Simulation summary

With mBEEF, we obtain for Pb substituting for Bi in MoBiF6 [R-3] (1 in 4) a net μ<sub>spin</sub> per cell of 11 μB and a maximum site-projected spin moment of 2.613 μB.
Calculations on Se substituting for Br (site 2 of 3) in a sheet of AuAlClBr3 (1 in 18) with r2SCAN yield a net μ<sub>spin</sub> per cell of 1 μB and a maximum site-projected spin moment of 0.401 μB.
With r2SCAN, we obtain for aluminum-site platinum (site 1 of 3) in Al<sub>4</sub>CO<sub>4</sub> (aluminium tetraoxycarbide) [Cmc2<sub>1</sub>, No. 36] (substitution level 1/24) a net μ<sub>spin</sub> per cell of 1 μB and a maximum site-projected spin moment of 0.367 μB.
With r2SCAN, we obtain for a neutral tantalum vacancy (6-fold site) in Ta<sub>2</sub>TiMgO<sub>8</sub> [C2, No. 5] (24-atom supercell) a net μ<sub>spin</sub> per cell of 5 μB and a maximum site-projected spin moment of 1.087 μB.
With PBEsol, we obtain for manganese-site iron in MnCaSrSe<sub>3</sub> [Cmcm, No. 63] (substitution level 1/6) (remark: not the ground state) a net μ<sub>spin</sub> per cell of 29 μB and a maximum site-projected spin moment of 4.074 μB.
With PBEsol, we obtain for a neutral B vacancy (site 1 of 2) in NpB6 [P4/mmm] (28-atom cell) (remark: doubtful) a net μ<sub>spin</sub> per cell of 0.000 μB and a maximum site-projected spin moment of 3.322 μB.
With r2SCAN, we obtain for a neutral zirconium interstitial in Na<sub>2</sub>ZrF<sub>6</sub> (sodium hexafluorozirconate(IV)) [P-31m, No. 162] (27-atom supercell) a net μ<sub>spin</sub> per cell of 2 μB.
Calculations on cadmium-site indium in CdBaOSe [P6<sub>3</sub>mc, No. 186] (substitution level 1/8) with r2SCAN+D4 (remark: doubtful: the moment doesn't fit the electron count, so bands are partly filled on this k-mesh) yield a net μ<sub>spin</sub> per cell of 0.556 μB and a maximum site-projected spin moment of 0.053 μB.
With PBEsol, we obtain for a neutral aluminum vacancy (site 3 of 3) in ordered Ga<sub>0.25</sub>Al<sub>0.75</sub>As [R3m, No. 160] (biaxial ε<sub>∥</sub> = -2% in (0001) ({111} in cubic indices), 32 atoms/cell) (remark: doubtful) a net μ<sub>spin</sub> per cell of 0.175 μB and a maximum site-projected spin moment of 0.023 μB.
Calculations on oxygen-site phosphorus (site 6 of 7) in Zr<sub>3</sub>PbO<sub>7</sub> [P2<sub>1</sub>/m, No. 11] (substitution level 1/28) with PBEsol yield a net μ<sub>spin</sub> per cell of 1 μB and a maximum site-projected spin moment of 0.362 μB.
With PBEsol+SOC, we obtain for magnesium-site copper (site 2 of 2) in TiMgSiO<sub>5</sub> [P1, No. 1] (substitution level 1/4) a net μ<sub>spin</sub> per cell of 0.999 μB, a maximum site-projected spin moment of 0.599 μB and a largest magnitude of the atomic orbital moment μ<sub>L</sub> of 0.113 μB.
With HSE06, we obtain for neutral interstitial hydrogen in ordered Mg<sub>0.5</sub>Cd<sub>0.5</sub>S<sub>0.5</sub>Se<sub>0.5</sub> [P3m1, No. 156] (48-atom supercell) (remark: doubtful) a net μ<sub>spin</sub> per cell of 0.500 μB and a maximum site-projected spin moment of 0.104 μB.
Calculations on nickel-site bismuth in H<sub>2</sub>NiC<sub>2</sub>N<sub>4</sub> [Pnnm, No. 58] (substitution level 1/4) with optB88-vdW yield a net μ<sub>spin</sub> per cell of 5 μB and a maximum site-projected spin moment of 1.397 μB.
With r2SCAN, we obtain for a neutral Rb interstitial in Rb3PtH5 [P4/mbm] (36-atom cell) (remark: doubtful: the moment doesn't fit the electron count, so bands are partly filled on this k-mesh) a net μ<sub>spin</sub> per cell of 0.527 μB and a maximum site-projected spin moment of 0.023 μB.
With WC, we obtain for a neutral missing O atom in Cl5 Cs2 O1 Ta1 [#107] (36-atom cell) (remark: doubtful: the moment doesn't fit the electron count, so bands are partly filled on this k-mesh) a net μ<sub>spin</sub> per cell of 1.752 μB and a maximum site-projected spin moment of 1.088 μB.
With PBEsol, we obtain for silver-site vanadium in 3R-silver gallate (substitution level 1/7) a net μ<sub>spin</sub> per cell of 2.074 μB.
Calculations on a neutral arsenic vacancy (site 2 of 4) in AlGa<sub>2</sub>As<sub>2</sub>Sb [Pm, No. 6] (24-atom supercell) with HSE06 (remark: doubtful) yield a net μ<sub>spin</sub> per cell of 0.250 μB and a maximum site-projected spin moment of 0.021 μB.
Calculations on Sb substituting for Zn (next to 3 S and 1 Te) in Zn4SSeTe2 [R3m] (1 in 16) with BLYP (remark: doubtful: the moment doesn't fit the electron count, so bands are partly filled on this k-mesh) yield a net μ<sub>spin</sub> per cell of 0.892 μB and a maximum site-projected spin moment of 0.233 μB.
Calculations on a neutral F vacancy in Na2TiF6 [P-31m] (27-atom cell) with r2SCAN+D3(BJ)-ATM yield a net μ<sub>spin</sub> per cell of 1 μB and a maximum site-projected spin moment of 0.559 μB.
With r2SCAN+D3(BJ)-ATM, we obtain for Sb substituting for Si in γ-Y2Si2O7 [P21/c] (1 in 8) a net μ<sub>spin</sub> per cell of 1 μB and a maximum site-projected spin moment of 0.246 μB.
Calculations on a neutral nickel antisite on the gallium site in GaNiRuMn [F-43m, No. 216] (32-atom supercell) with r2SCAN yield a net μ<sub>spin</sub> per cell of 35 μB and a maximum site-projected spin moment of 3.591 μB.
With r2SCAN, we obtain for tin-site copper in ilmenite-type calcium metastannate (substitution level 1/6) a net μ<sub>spin</sub> per cell of 1 μB and a maximum site-projected spin moment of 0.491 μB.
Calculations on oxygen-site nitrogen (site 2 of 4) in CuSeO<sub>4</sub> (cupric selenate) [P-1, No. 2] (substitution level 1/24) with PBEsol yield a net μ<sub>spin</sub> per cell of 5 μB and a maximum site-projected spin moment of 0.609 μB.
Calculations on iodine-site tellurium (next to 1 Ca and 2 Cd) in CdCaI<sub>4</sub> [C2/m, No. 12] (substitution level 1/24) with rVV10 yield a net μ<sub>spin</sub> per cell of 1 μB and a maximum site-projected spin moment of 0.416 μB.
Calculations on oxygen-site fluorine (site 6 of 12) in gamma-cupric molybdate [P-1, No. 2] (substitution level 1/24) with SOGGA yield a net μ<sub>spin</sub> per cell of 3 μB and a maximum site-projected spin moment of 0.553 μB.
With PBEsol, we obtain for a neutral platinum vacancy in PtFr<sub>2</sub>Te<sub>2</sub> [Immm, No. 71] (35-atom supercell) (remark: doubtful: the moment doesn't fit the electron count, so bands are partly filled on this k-mesh) a net μ<sub>spin</sub> per cell of 1.002 μB and a maximum site-projected spin moment of 0.114 μB.
With PBEsol, we obtain for strontium-site zirconium in tetragonal perovskite strontium hafnium oxide (substitution level 1/8) (remark: doubtful: the moment doesn't fit the electron count, so bands are partly filled on this k-mesh) a net μ<sub>spin</sub> per cell of 1.875 μB and a maximum site-projected spin moment of 0.705 μB.
Calculations on oxygen-site phosphorus (next to 1 Bi) in BiBa<sub>2</sub>KO<sub>5</sub> [Immm, No. 71] (substitution level 1/20) with r2SCAN+D3(BJ)-ATM yield a net μ<sub>spin</sub> per cell of 1 μB and a maximum site-projected spin moment of 0.530 μB.
With r2SCAN, we obtain for cobalt-site aluminum in CsCl-type CoSc (substitution level 1/16) (remark: doubtful: the moment doesn't fit the electron count, so bands are partly filled on this k-mesh) a net μ<sub>spin</sub> per cell of 5.704 μB and a maximum site-projected spin moment of 1.258 μB.
With AK13, we obtain for iron-site tin in B20 iron monosilicide (6.25% Sn-doped) (remark: doubtful: the moment doesn't fit the electron count, so bands are partly filled on this k-mesh) a net μ<sub>spin</sub> per cell of 9.837 μB and a maximum site-projected spin moment of 1.136 μB.
Calculations on lithium-site copper (site 2 of 2) in Föppl-structure dilithium peroxide (25% Cu-doped) with PBEsol+U yield a net μ<sub>spin</sub> per cell of 1.986 μB and a maximum site-projected spin moment of 0.669 μB.
With LDA, we obtain for a neutral Fr vacancy in FrRb3Se2 [P-4m2] (24-atom cell) (remark: doubtful) a net μ<sub>spin</sub> per cell of 0.198 μB and a maximum site-projected spin moment of 0.015 μB.